DFT results

ZrO2 (zirconia) in Pca2_1, no. 29, Pt_i defect by DD-RSH-CAM (remark: the guest may have taken a host atom's site; this charge state isn't settled) -> distance from the Pt atom to its nearest neighbour, O (charge -2) 2.31 Å
β-gallium oxide in C2/m, no. 12, Pt_Ga defect, on the 4i site with 6 O neighbours at a mean 2.00 Å by DD-RSH-CAM -> distance from the Pt atom to its nearest neighbour, O (charge 0) 2.00 Å, displacement of the Pt atom from the lattice site (charge 0) 0.07 Å, distance from the Pt atom to its nearest neighbour, O (charge -1) 2.00 Å, displacement of the Pt atom from the lattice site (charge -1) 0.06 Å
rutile titanium dioxide, Pt_i defect by r²SCAN -> distance from the Pt atom to its nearest neighbour, O (charge +4) 1.97 Å, distance from the Pt atom to its nearest neighbour, O (charge +2) 1.97 Å
ZnInGaO4 in R3m, Pt on Zn's site by HSE06 -> distance from the Pt atom to its nearest neighbour, O (charge +3) 1.89 Å, displacement of the Pt atom from the lattice site (charge +3) 0.22 Å, distance from the Pt atom to its nearest neighbour, O (charge +2) 1.98 Å, displacement of the Pt atom from the lattice site (charge +2) 0.19 Å, distance from the Pt atom to its nearest neighbour, O (charge +1) 2.03 Å, displacement of the Pt atom from the lattice site (charge +1) 0.32 Å
B-tantalum pentoxide, Pt_Ta defect by DD-RSH-CAM -> distance from the Pt atom to its nearest neighbour, O (charge 0) 1.91 Å, displacement of the Pt atom from the lattice site (charge 0) 0.18 Å, distance from the Pt atom to its nearest neighbour, O (charge -1) 1.93 Å, displacement of the Pt atom from the lattice site (charge -1) 0.18 Å, distance from the Pt atom to its nearest neighbour, O (charge -2) 1.96 Å, displacement of the Pt atom from the lattice site (charge -2) 0.17 Å
rutile tin dioxide in P4_2/mnm, no. 136, Pt_i defect by r²SCAN -> distance from the Pt atom to its nearest neighbour, O (charge +4) 1.98 Å, distance from the Pt atom to its nearest neighbour, O (charge +3) 1.99 Å, distance from the Pt atom to its nearest neighbour, O (charge +2) 2.00 Å
cuprite (cuprous oxide), Pt_Cu defect by DD-RSH-CAM (remark: this charge state isn't settled) -> distance from the Pt atom to its nearest neighbour, O (charge 0) 2.02 Å, displacement of the Pt atom from the lattice site (charge 0) 0.00 Å, distance from the Pt atom to its nearest neighbour, O (charge -1) 2.02 Å, displacement of the Pt atom from the lattice site (charge -1) 0.00 Å
A-type lanthanum oxide, Pt_i defect by DD-RSH-CAM -> distance from the Pt atom to its nearest neighbour, O (charge +4) 2.05 Å, distance from the Pt atom to its nearest neighbour, O (charge +2) 2.00 Å, distance from the Pt atom to its nearest neighbour, O (charge 0) 2.03 Å